DFT results

ordered Ge0.25Si0.75 (R3m, rhombohedral), +2.4% (0001) biaxial strain by GW (G0W0@PBE) -> calculated bandgap 0.85 eV
intermetallic W4Ni3 (Fmm2, orthorhombic) by PET-OMat-S (machine-learned potential) -> lowest Γ-point phonon frequency excluding acoustic modes (imaginary reported as negative) 44.05 cm-1
titanium molybdenum niobium oxide (TiMo2NbO8) (Cmmm, orthorhombic), pressurized to 4 GPa by DFT-PBE -> a-axis length 6.866 angstrom, lattice parameter b 6.723 angstrom, unit-cell parameter c 5.784 angstrom, D_calc 5.730 g/cm^3, mean nearest-neighbour distance 1.982 angstrom, average distance from the Mo site to its 6 nearest neighbors 2.032 angstrom
chalcopyrite magnesium germanium arsenide, at the lattice parameters of CdGeAs2 by DFT-r2SCAN -> electron band mass 0.09 m_e